First-principles data

HSE06 + one-dimensional multiphonon theory gives a vacancy on the O sublattice (V_O) in cubic scandium(III) oxide (#206) (net spin 1 μB at charge +1 and 0 μB at charge 0) (remark: other routes probably dominate; such values missed their lab check badly, and real capture can be far faster) a σ_n (direct multiphonon, 300 K, q = +1) of 1e-15 cm², a σ_n (direct multiphonon, 150 K, q = +1) of 1.4e-15 cm², a σ_n (direct multiphonon, 450 K, q = +1) of 1e-15 cm², an electron capture coefficient C_n at room temperature by direct multiphonon capture, initial charge state +1 of 1.1e-08 cm³/s and an activation energy of the electron capture cross-section near 300 K, charge state +1 of 0.00 eV.

RPBE//rev-vdW-DF2 predicts that the reaction Al(CH3)3* → Al(CH3)2* + CH3* on Mo(110) precovered with 2.3 acac per nm² (1.75 nm² cell, acac: acetylacetonate) (remark: the layer has a lower arrangement that the search missed; the reactant is unbound in this method, so this means little) has an energy barrier for the surface reaction from the adsorbed initial state of 0.38 eV.

r2SCAN with half a core hole predicts that an O atom (neighbours In at 2.03 Å (which has 5 O), In at 2.11 Å (5 O), In at 2.19 Å (4 O); 2.59 Å from the defect) at an O vacancy (charge +2; the missing O was bonded to 3 In; nearest metals In at 2.3 Å, In at 2.5 Å, In at 2.8 Å, In at 3.0 Å and In at 3.1 Å) in amorphous InGaZnO_x (In/Ga/Zn molar ratio 4/1/1) (remark: such values missed their lab check; a learned potential made the glass) has an O K-edge XANES onset shift (same atom, with defect minus without) of -0.17 eV and a shift in the center of gravity of the O K-edge absorption relative to the same atom without the defect of -0.36 eV.

r2SCAN+rVV10//rev-vdW-DF2 gives MoO2Cl2/N(CH3)2-covered tetragonal MoSi2(112) (Si-terminated, 4.0 N(CH3)2/nm²) (1.24 nm² cell) (remark: the same calculation in rev-vdW-DF2 missed its lab check on clean surfaces; the surface itself rearranges; it may split as it lands; an adsorbed state may be short-lived) a ΔΔE_ads vs. clean surface (positive = weaker binding) of -0.01 eV.

r2SCAN+rVV10 predicts that a Br atom (in Br3Ti; bonded to Ti, and to Ni of the surface; one of 2 alike) of reacted TiBr4 (split into Br3Ti (on Ni and Si) and Br (on Si)) on bare NiSi(010), in the setting Pnma, whose b is the shortest axis (coverage 0.89 per nm²) (remark: the thin slab distorts; the surface is metastable, as it has a lower form; other products may be lower) has a d(Br–Ti) of 2.48 Å, a Br(adsorbate)-Ni(surface) bond distance of 2.48 Å and a height z (z = 0 at the top heavy atom of the adsorbate-free surface) of 2.7 Å.

DFT (r2SCAN) predicts that a Ga atom (bonded to 4 O; 3.03 Å from the defect) at interstitial H (charge -1; as a hydroxyl; nearest metals Ga at 2.3 Å, Ga at 2.4 Å, In at 2.6 Å, In at 2.8 Å and Ga at 3.0 Å) in amorphous oxide of In and Ga in the atomic ratio 2:1 (remark: not checked against measurements; a learned potential made the glass; it may ionize in a larger cell; metals trap two of the electrons, and in HSE06 such forms are almost never as stable as charge +1; includes a lasting rearrangement of the glass; without the cell's charged background, about 0.2 eV higher per unit of positive charge; with the core hole its sign may differ) has an initial-state Ga 1s core-level binding energy shift relative to the Ga average in the defect-free film of 0.18 eV and a Ga 1s BE shift (initial state only, same atom, defective minus pristine) of 0.12 eV.

DFT (r2SCAN) gives a Zn atom (neighbours O at 1.97, 1.98 and 2.01 Å; H at 1.78 Å; nearest metal Zn at 3.00 Å; 1.78 Å from the defect) at an O vacancy with one H 2.7 Å away (charge -1; as H on metal; the missing O was bonded to 3 In and 1 Zn; the metals nearest to the vacant site are In at 1.5 Å, In at 2.1 Å, Zn at 2.2 Å, In at 2.4 Å and In at 3.7 Å) in amorphous oxide of In and Zn in the atomic ratio 2:1 (remark: such values missed their lab check; a learned potential made the glass; it may ionize in a larger cell; metals trap two of the electrons, and in HSE06 such forms are almost never as stable as charge +1) a ⁶⁷Zn NQCC (C_Q) of 23.2 MHz and a η_Q of 0.42.

hybrid DFT (HSE06) gives Bi on Mo's site in free-standing monolayer 2H-MoSe2 (remark: not checked against measurements) a formation energy when neutral (from solid Bi and bcc Mo) of 5.65 eV.

r2SCAN+rVV10 gives one Pt adatom on unpassivated Ge(100) with buckled Ge–Ge dimers in a p(2×2) arrangement (remark: a lower site may have been missed; the adatom is metastable, as it's lower once it enters or rearranges the surface) a nearest-neighbor Ge distance at the lowest-energy site of 2.30 Å, a vertical adatom height in the most favourable adsorption site, referenced to the clean surface's outermost atom of 0.43 Å, a Bader charge in the most favourable adsorption site of -0.64 e and an absolute Hirshfeld spin moment of the adatom at its most stable site of 0.00 μ_B.

rev-vdW-DF2 predicts that the surface reaction C5H5* → cyclo[CCHCHCHCH]* + H* on NiAl(100) (Al termination) (remark: this method missed its lab check; a much lower path may exist) has an energy barrier for the surface reaction from the adsorbed initial state of 1.55 eV.

DFT (r2SCAN) gives an H atom (neighbours Zn at 1.74 Å (which has 3 O), In at 1.95 Å (4 O); nearest O at 2.56 and 2.77 Å) at an O vacancy holding one H (charge +1; as H on metal; the missing O was bonded to 2 In and 2 Zn; nearest metals Zn at 1.9 Å, In at 2.1 Å, In at 2.2 Å, Zn at 2.7 Å and Zn at 3.4 Å) in amorphous oxide of In and Zn in the atomic ratio 1:2 (remark: such values missed their lab check, which had only other elements; a learned potential made the glass; includes a lasting rearrangement of the glass) a ²H quadrupole coupling constant C_Q of 0.044 MHz and a η_Q of 0.56.

r2SCAN+rVV10 gives the reaction H2O → OH* + H* (dissociative adsorption) on bare Al(111) (1.10 nm² cell) a R(H-O) in the transition-state geometry, bond broken of 1.36 Å and a lower limit of the transition-state imaginary frequency of 1354 1/cm.